First-principles data

formula  space group  system  functional  remark  result
alpha-quartz SiO<sub>2</sub>  -  fluorine–vacancy defect pair (F<sub>O</sub>–v<sub>O</sub>), net magnetization 1 μB (q = +2), 0 μB (q = +1), metastable geometry for q = +1  DD-r²SCAN  one charge is never the lowest (negative U); the pair isn't bound at some charges  ε(2+/+) − E<sub>v</sub> 4.29 eV; E<sub>c</sub> − ε(2+/+) 6.29 eV
monoclinic HfO<sub>2</sub>  -  magnesium–copper defect pair (Mg<sub>Hf</sub>–Cu<sub>i</sub>), charge +2, spin 1/2, about C1 symmetry, nucleus: Mg with 7 O at 2.02 to 2.44 Å and 1 Cu at 2.49 Å, part of the defect, 2.15 Å from the atom with the most spin  HSE  -  ²⁵Mg nuclear quadrupole coupling constant 5.92 MHz; asymmetry parameter of the electric-field-gradient (EFG) tensor 0.59; atomic spin population (Voronoi partitioning) -0.003 electrons; integrated s spin density inside the atomic PAW sphere -0.001 electrons; net p-electron spin within the atom's projector augmented-wave sphere -0.001 electrons
TaN  P-62m  Ru migration by the interstitial mechanism  r²SCAN  not checked against measurements; may not be converged with the cell's size  dissolution energy of Ru at the rate-limiting saddle point (reference: bulk ruthenium) 10.32 eV
a-InGaZnO (In:Ga:Zn = 1:3:6)  -  O atom (bonded to 2 Ga and 1 Zn; 2.75 Å from the defect) at interstitial H (charge +1; as a hydroxyl; nearest metals Ga at 2.4 Å, Ga at 2.5 Å, Zn at 2.8 Å, In at 3.4 Å and Zn at 3.5 Å)  r²SCAN  not checked against measurements; a learned potential made the glass; without the cell's charged background, about 0.2 eV higher per unit of positive charge; with the core hole its sign may differ  O 1s binding energy shift in the initial-state approximation, relative to the O mean in the pristine film 0.09 eV; initial-state oxygen 1s core-electron binding energy minus that of the same atom without the defect 0.20 eV
H<sub>2</sub>O* → OH* + H* on Ru(0001) already carrying 2.9 × 10¹⁴ CH<sub>2</sub>CHCH<sub>2</sub>/cm²  -  1.02 nm² surface supercell  optB88-vdW//rev-vdW-DF2  the same calculation in rev-vdW-DF2 missed its lab check on clean surfaces' barriers; it binds differently on the clean surface  ΔE<sub>TS</sub> relative to the clean surface (gas-phase reference for both) -0.03 eV
pristine (-111) facet of m-ZrO<sub>2</sub>  -  surface O atom (bonded to H and 2 Zr; donating an H bond to S; 0.1 Å above the adsorbate-free surface's top heavy atom) beside reacted MeSH (split into CH3S (on Zr) and H (on O)), areal coverage of 0.75 per square nanometer  r²SCAN+rVV10  other products may be lower  O–H bond length 0.97 Å; minimum bond distance r<sub>min</sub>(O–Zr) 2.15 Å; distance from O to its farthest bonded Zr neighbor 2.19 Å; H···acceptor distance of the hydrogen bond donated to S 2.44 Å
Cu solutes at the symmetric Σ3 (111)[1-10] tilt boundary in bcc W  -  interstitial solute, N/A = 2.87 nm⁻²  PBEsol with spin–orbit coupling + Landauer transport  the same calculation in r2SCAN missed its lab check on pure metals' clean boundaries; may not be converged  impurity-induced excess boundary resistance (resistance × area) -0.25 fΩ m²; area-specific resistance 1.19 fΩ m²; mean reflection coefficient for electrons 48.5 %; Landauer conductance per unit area 0.4080 ×10¹⁵ S/m²
surface reaction Al(N(CH<sub>3</sub>)<sub>2</sub>)(acac)(ads) → Al(N(CH<sub>3</sub>)<sub>2</sub>)(ads) + acac(ads) on RuAl(110) with Al/Ru termination  -  acac: acetylacetonate  rev-vdW-DF2  this method puts whole depositions too far uphill  reaction energy for separately adsorbed reactants and products 0.65 eV
indium gallium zinc oxide (InGaZnO<sub>4</sub>)  P2/m, monoclinic  zinc–vacancy defect pair (Zn<sub>Ga</sub>–v<sub>O</sub>), Ga and Zn ordered in rows, charge 0, spin 1/2, on the O site with 2 Ga and 2 Zn at a mean 1.99 Å, about Cs symmetry, nucleus: Ga with 5 O at 1.86 to 2.17 Å, 3.35 Å from the atom with the most spin, mean of 2 alike  HSE  this charge is never the stable one; the isotropic part lacks core polarization  smallest-magnitude principal value of the ⁶⁹Ga hyperfine tensor 29.1 MHz; ⁶⁹Ga principal hyperfine coupling constant (second largest in magnitude) 29.2 MHz; principal value of A(⁶⁹Ga) with the greatest magnitude 31.6 MHz
rutile SnO2  P42/mnm  In on Sn's site next to In on Sn's site, charge -1, spin 1/2, about Cs symmetry, nucleus: Sn with 6 O at 2.03 to 2.07 Å, 4.68 Å from the atom with the most spin  r²SCAN on HSE06 geometries  the isotropic part lacks core polarization  a<sub>iso</sub>(¹¹⁹Sn) 27.4 MHz; anisotropic ¹¹⁹Sn hyperfine coupling constant b (A∥ = a + 2b) 0.50 MHz
CH<sub>3</sub>CH<sub>2</sub>OH* → CH<sub>3</sub>CH<sub>2</sub>O* + H* on Cp-precovered Rh(111) (1.9 Cp/nm²)  -  1.57 nm² surface supercell  optB88-vdW//rev-vdW-DF2  the same calculation in rev-vdW-DF2 missed its lab check on clean surfaces' barriers; any barrier to entering the layer is left out  transition-state energy relative to the gas-phase reactant -0.05 eV
interstitial B in amorphous Pd<sub>80</sub>Si<sub>20</sub>  -  initially placed in the largest voids and relaxed, averaged over sites  r²SCAN  a learned potential made the glass  Bader effective charge of B at its stable site, positive for electron loss 0.29 e; volume assigned to boron at rest by Bader partitioning of the charge density 6.5 Å³; magnetic moment of B at rest 0 μ_B; distance from B to its nearest neighbor at rest 2.05 Å
layered hexagonal AlN, held flat, with Si substituted on 6.25% of cation sites and 2.08% of cation sites left vacant for charge compensation  -  in-plane lattice fixed to that of wurtzite (0001) at -3% biaxial strain, one Al<sub>44</sub>Si<sub>3</sub>N<sub>48</sub> special quasirandom structure  GGA-PBEsol  not checked against measurements  a-axis lattice parameter 3.011 Å; c-axis lattice constant 4.650 Å
H-passivated Ge(100)-(2×1), one H per dimer atom, with 3.1 O per nm² adsorbed  -  surface unit cell of 1.28 nm²  r²SCAN+rVV10  a rebuilt layer, which a real surface needn't reach; this method missed its lab check on level shifts  change in vacuum level on surface modification, aligned to the potential in the slab interior 0.21 eV
β-Si<sub>3</sub>N<sub>4</sub>(10-10) with 4.5 NH<sub>2</sub>/nm² and 4.5 NH/nm²  -  band of the symmetric N-H stretch of hydrogen-bonded NH2 bonded to Si (one mode per cell) at the reacting site after the step N-H* + SiMe3(NMe2) → N-SiMe3* + HNMe2, 1.3 nm² supercell  HSE06-D3(BJ)  such values missed their lab check in r2SCAN+rVV10; the product may have lower forms  harmonic frequency ω 3480 cm^-1
Si<sub>0.5</sub>Ge<sub>0.5</sub>(100)(2×1) with one F per dimer atom  -  etch step (*Ge)2(*SiF)GeF + HF(g) → (*Ge)2GeF2 + *SiHF (HF breaking the Ge-Si dimer bond), surface unit cell of 1.22 nm²  transition-state theory on r²SCAN+rVV10  this method missed its lab check on barriers; one random arrangement of the alloy  log10 of the rate constant (s⁻¹) from the adsorbed state at 25 °C -14.5; log10 of the rate constant (s⁻¹) from the adsorbed state at 250 °C -2.7; log10 of the rate constant (s⁻¹) from the adsorbed state at 600 °C 3.5
gallium nitride (GaN)  -  tin–fluorine defect pair (Sn<sub>Ga</sub>–F<sub>i</sub>), charge +1, spin 1/2, about C1 symmetry, nucleus: F with 1 Ga at 1.90 Å, 1 N at 2.16 Å and 1 Sn at 2.23 Å, part of the defect, 2.16 Å from the atom with the most spin  PBEsol on HSE06 geometries  -  atomic spin population (Voronoi partitioning) 0.071 electrons
clean rutile TiO<sub>2</sub>(110) surface  -  ligand transfer O* + BF3 → O-BF2* + F*, which hands F to a top Ti atom (originally bonded to 5 O), surface unit cell of 1.15 nm²  HSE06-D3(BJ)//r²SCAN+rVV10  not checked against measurements; sensitive to the slab's thickness  adsorption energy E<sub>ads</sub> prior to reaction, with negative values for exothermic adsorption -0.95 eV; product energy with respect to the separated reactants -1.46 eV; best-site reaction energy, ΔE<sub>r</sub>, with the separated reactants as the zero of energy -1.46 eV
hydroxylated hexagonal La<sub>2</sub>O<sub>3</sub>(0001) (10.0 OH/nm²)  -  surface O atom (bonded to 3 La, and to Al of the adsorbate; 0.8 Å below the adsorbate-free surface's top heavy atom) beside the adsorbed product of the step O-AlMe2* + H2O → O-AlMe(OH)* + CH4 (earlier: AlMe3 monomer binds at O-H and loses Me as CH4), areal coverage of 0.83 per square nanometer  r²SCAN on r²SCAN+rVV10 geometries  one of several forms of this termination; the surface is metastable, as it has a lower form; the product may have lower forms; a little less sure, as it converged slowly  Bader charge on O in the core-hole state, including the charge of the hole -0.89 e
breaking of the Si-O bond in a cluster model of SiO<sub>2</sub>, Si(OSiH<sub>3</sub>)F<sub>2</sub>-OSiH<sub>3</sub>, on reaction with OH⁻ in the aqueous phase  -  1 additional explicit water molecule(s), etchant 1 mol/L, associative pathway  ωB97M-V/SMD//B3LYP-D4  this method missed its lab check; in ωB97M-V/SMD it lies below a neighboring minimum, so is no barrier from that side; with so few waters the separated reactants lie too high, so the etchant seems too reactive  first transition-state free energy with respect to infinitely separated reactants (silicon–oxygen bond formation and hydrogen transfer, 25 °C) 20.4 kJ/mol
the reaction cyclo[C(CH2)CHCHCHCH]* → cyclo[C(CH2)CCHCHCH]* + H* on Al-terminated D023-ZrAl3(110)  -  -  optB88-vdW//rev-vdW-DF2  the same calculation in rev-vdW-DF2 missed its lab check  forward activation barrier from the adsorbed reactant 1.35 eV; transition-state energy relative to the gas-phase reactant -0.61 eV
bare Cu(111)  -  I atom (bonded to 3 Cu of the surface; one of 3 alike) of reacted InI3 (split into In (on Cu) and 3 × I (on Cu)), coverage 1.14 per nm²  RPBE ΔSCF on r²SCAN+rVV10 geometries  not checked against measurements; other products may be lower  I 3d5/2 binding energy shift relative to I bonded to In in gas-phase InI<sub>3</sub> (work function of the adsorbate-free surface added) -2.15 eV
Pca2₁ HfO<sub>2</sub> with 12.5% La on cation sites, compensated by vacancies on 3.12% of O sites  -  on a (111) polar-phase template at 0% epitaxial strain, in its own energetically favored orientation, one Hf<sub>28</sub>La<sub>4</sub>O<sub>62</sub> quasirandom configuration  LDA  not checked against measurements  calculated energy band gap (counting any defect levels) 3.89 eV
a-InZnO (In:Zn = 1:2)  -  Zn atom (bonded to 4 O at 1.98 to 2.04 Å) (the higher in coupling of 2 such), pristine, quenched model 7  HSE06 on r²SCAN geometries  such values missed their lab check; a learned potential made the glass  zinc-67 quadrupolar coupling C_Q -9.7 MHz